Computed values

a Zr2Ta3Ir(10-10) slab in P63/mmc, No. 194 (14.3 Å slab) was studied in r²SCAN, where its ⟨d_NN⟩ equals 2.809 Å, its height difference between the highest and lowest nuclei in the film equals 12.71 Å and its minimum nearest-neighbour distance equals 2.610 Å.
Lu substituting for Hf (Lu_Hf) in HfTaSe2Te2 in P2/m, No. 10 (1 of 4 replaced) was studied in rVV10, where its D(E) averaged from about 0.4 eV below to about 0.4 eV above E_F equals 0.430 states/eV per atom.
Within PBEsol, La5Si2Te in Fmmm, No. 69 is found to have a lattice parameter along the a axis of 11.27 Å, a b of 11.27 Å and a c-axis lattice parameter of 14.20 Å.
A neutral Ge vacancy (V_Ge) (site 5 of 12) in SnGe12Si3 in P3m1, No. 156 (64 atoms/cell) was studied in r²SCAN (remark: doubtful), where its total spin magnetic moment of the cell equals 0.222 μ_B and its largest atomic spin magnetic moment equals 0.062 μ_B.
Zn substituting for In (Zn_In) (next to 4 Sb) in In5P2AsSb2 in F222, No. 22 (1 of 15 replaced) was studied in MACE-MPA-0 (machine-learned potential), where its substitutional energy equals -0.16 eV.
SrCu3 in R-3m was studied in MACE-MPA-0 (machine-learned potential), where its formation enthalpy equals -0.08 eV/atom.
Within HSE06, Sn6Ge14As in Cm (close pair) (remark: doubtful: it includes the strain energy of another functional's geometry) is found to have a pair interaction energy E_int (negative values indicate attraction) of 0.045 eV.
Sn2SiGe3 in Pmm2, No. 25 was studied in PBEsol, where its D(E) averaged from about 0.4 eV below to about 0.4 eV above E_F equals 0.113 states/eV per atom.
Ag substituting for Pd (Ag_Pd) in PdAl2 in Fm-3m, No. 225 (1 of 8 replaced) was studied in TM, where its D(E) averaged from about 0.4 eV below to about 0.4 eV above E_F equals 0.392 states/eV per atom.
A neutral La vacancy (V_La) (site 1 of 2) in La2YLuO6 in R3, No. 146 (30 atoms/cell) was studied in r2SCAN+D3(BJ)-ATM, where its calculated maximum bandgap in the neighbourhood of the Fermi energy equals 4.149 eV and its calculated HOMO-LUMO gap equals 0.000 eV.
Within HSE06+D3(BJ), a sheet of WMo4S4Se6 in Cm (1 layer) is found to have a calculated E_gap of 2.09 eV.
Within LDA+U, a 2D sheet of plutonium triiodide in Cmcm, No. 63 (layer count 1) is found to have a magnetic moment of 1.25 μB/atom.
Within PBEsol, P substituting for In (P_In) in indium vanadate-V (1 of 4 replaced) is found to have a total spin magnetic moment of the cell of 2 μ_B and a largest atomic spin magnetic moment of 1.061 μ_B.
Co5NiGa6 in Cmmm, No. 65 was studied in HSE06 (remark: doubtful: it includes the strain energy of another functional's geometry), where its formation enthalpy equals -0.23 eV/atom.
Within r²SCAN, Ti3Fe5RuSi3 in Imm2 is found to have a volume per atom of 11.6 Å³ per atom.
a Mg2CdHgSe4(010) slab in Cm, No. 8 (4.3 Å slab) was studied in PBEsol, where its VBM depth below vacuum equals 5.97 eV.
A neutral Co-on-Nb antisite in Nb2Cr3Co in R-3m (24-atom cell, from the pure elements) was studied in r²SCAN (remark: doubtful), where its ΔE_f equals 0.13 eV.
Within LDA, a neutral Sn vacancy (site 1 of 2) in Pb2Sn3HgTe6 in P-1 (36-atom cell, from the pure elements) is found to have a ΔE_f of 0.84 eV.
Within SCAN, a neutral Ta vacancy (V_Ta) (site 2 of 2) in LaAlTa2O8 in Cm, No. 8 (48 atoms/cell) is found to have a total spin magnetic moment of the cell of 1 μ_B and a largest atomic spin magnetic moment of 0.697 μ_B.
Within rMS-RPBEl, a neutral Sc antisite on the Al site (Sc_Al) in Sc3PtGa2Al3 in P-62m, No. 189 (27-site supercell, all Δμ = 0 relative to the elemental phases) (remark: doubtful: it includes the strain energy of another functional's geometry) is found to have a ΔE_f of 1.33 eV.
Within r²SCAN, La2Ir4AsP3 in P-4m2 is found to have a lattice parameter along the a axis of 4.221 Å and a c-axis lattice parameter of 9.759 Å.
Within LDA, aluminum sulfide in C2/m, No. 12 is found to have a formation enthalpy of -1.23 eV/atom. In the lab, Al2S3 (P61) shows a formation enthalpy of -172.9 kcal/mol (298 K, combustion microbomb calorimetry).
an IrCo(10-11) slab in R-3m, No. 166 (9.1 Å slab) was studied in PBEsol, where its D(E) averaged from about 0.2 eV below to about 0.2 eV above E_F equals 1.290 states/eV per atom, its DOS spin polarization near E_F equals -22.72 % and its largest atomic spin magnetic moment equals 1.725 μ_B.
The (110) surface of YAg2Al in Fm-3m (4.8 Å film) was studied in HSE06, where its calculated E_gap equals 0.00 eV.
The (101) surface of RhCo4Al5 in P4/mmm (11.2 Å film) was studied in HSE06 (remark: doubtful: it includes the strain energy of another functional's geometry), where its surface energy per unit area equals 1.78 J m-2.
Within HSE06, Ta substituting for Sc (Ta_Sc) (site 3 of 3) in Sc5ZrRu6 in C2/m, No. 12 (1 of 10 replaced) is found to have a substitutional energy of -0.90 eV.
a ZrMoO4(100) slab in Cmmm, No. 65 (6.7 Å slab) was studied in HSE06 (remark: doubtful), where its electron affinity χ equals 4.45 eV.
a Pd2AuIn2(100) slab in P4/mbm, No. 127 (11.1 Å slab) was studied in PBEsol, where its electron work function equals 4.31 eV.
Within SevenNet-l3i5 (machine-learned potential), PbFCl-type NdSF is found to have a formation enthalpy of -3.04 eV/atom.
Within HSEsol, the (001) facet of cattierite (cobalt disulfide) (5.4 Å slab) is found to have a largest atomic spin magnetic moment of 0.983 μ_B.
Within r²SCAN, Fe2CoNi2 in R-3m is found to have a D(E) averaged from about 0.2 eV below to about 0.2 eV above E_F of 0.824 states/eV per atom, a DOS spin polarization near E_F of -67.39 % and a largest atomic spin magnetic moment of 2.898 μ_B.
Within PBEsol, LiBaInCl6 in P312, No. 149 is found to have a volume per atom of 27.3 Å³ per atom.